DFT results

r²SCAN gives TiMnPt$_{2}$ [No. 123] a ΔE$_{f}$ of -0.88 eV atom⁻¹.